Simulation summary

orthorhombic TiSi (titanium silicide) (Pnma), vacancy-assisted Zr migration, Ti-site substitution plus Ti vacancy, b < c < a cell convention, element-rich limits at the elemental phases or spontaneous vacancy onset, ignoring other compounds by RPBE on r2SCAN geometries (remark: the same calculation in r2SCAN missed its lab check; diffusion in real samples may be far faster) => Ea for diffusion, equilibrium cv, Ti-rich 6.29 eV, Ea for diffusion, equilibrium cv, Si-rich 4.81 eV
the reaction Rh(CH2CHCHCH2)(Cp)* → Rh(CH2CHCHCH2)* + (Cp)* on Rh(100) by rev-vdW-DF2 (remark: this method puts whole depositions too far uphill; an adsorbate's ring lies on the surface, and has nearly left its metal) => ΔEr (each adsorbed species calculated separately) -0.76 eV
2H-phase MoTe2 (P63/mmc) with 2.08% F-for-Te substitution (dopant concentration 5.4×10²⁰ cm⁻³), bulk, supercell with neutral dopants, fixed undoped r2SCAN+rVV10 lattice, Wyckoff site symmetry m, spin-orbit coupling omitted by r2SCAN on r2SCAN+rVV10 geometries (remark: not checked against measurements; another form is close in energy, and other methods may prefer it; other states lie between the host-like edges) => computed doping-induced band gap change between the host-like band edges 0.013 eV
4H-SiC, pair made of substitutional Ti on the Si site and a C interstitial, lowest-energy configuration for each charge state by DD-r2SCAN (remark: not checked against measurements) => ΔV_rel (q = -1, EF = EV) 17.3 Å3, relaxation volume in charge state -1 with the Fermi level at the conduction band minimum 16.8 Å3, rate of change of the formation energy with equibiaxial tensile strain in (001), charge -1, Fermi level at the top of the valence band -591 meV/%, strain derivative of the defect formation energy for uniaxial stress along [100] (tensile strain positive), charge state -1, EF at the VBM, minimum over defect orientations -301 meV/%, formation energy change per unit tensile strain under [100] uniaxial stress, highest value over orientations, q = -1, EF at the valence band maximum -105 meV/%
orthorhombic NiSi (nickel silicide) (Pnma), freestanding 3-nm-thick (010)-oriented thin film, 18 layers of atoms, upper face decorated with ordered hydrogen adatoms (3.5 nm⁻²), J ∥ [100], T = 300 K, decomposed by projected weight in spheres around the atoms by r²SCAN => fraction of the ballistic conductance carried by the adsorbed H atoms 0.1 %, fraction of the ballistic conductance carried by layer 1 from the top (Ni/Si) 6.2 %, fraction of the ballistic conductance carried by layer 2 from the top (Ni/Si) 4.9 %, fraction of the ballistic conductance carried by layer 3 from the top (Ni/Si) 5.1 %, fraction of the ballistic conductance carried by layer 4 from the top (Ni/Si) 5.1 %, fraction of the ballistic conductance carried by layer 5 from the top (Ni/Si) 5.2 %
clean In-adatom InN(0001)-(2×2) surface, reaction GeH4(g) → GeH3* + H* (dissociative adsorption; GeH3 goes to the In rest atom and H to the In adatom) at an adatom and the nearest rest atom (bare In and bare In), 1.30 nm² surface cell by RPBE//r2SCAN+rVV10 (remark: r2SCAN+rVV10 missed its lab check on barriers; its electronic state is in doubt; the path was followed in a higher electronic state) => ΔE‡ measured from the infinitely separated reactants 0.82 eV, ΔE‡_rev 1.44 eV
Hf on Si's site near the interface of SiO2 on Si(001) (model 3), 1.7 Å into the amorphous SiO2 from interface 2, at a site bonded to 4 O, Fermi level at the VBM of Si, against hcp Hf and Si by r²SCAN (remark: one site in one model; not checked against measurements) => formation energy of the defect with charge q = 0 -1.20 eV
bare Co(0001), band of the Co-S stretch of S bonded to C and three Co (mixed with the motion of the slab's own bonds; the lower in wavenumber of 2 such; one mode per cell) at the reacting site after the step EtSH → SEt* + H* (EtSH dissociates at a bond to H), 0.8 nm² cell by PBEsol (remark: the product may have lower forms) => mean bond length ⟨r⟩ of the stretching bonds 2.125 Å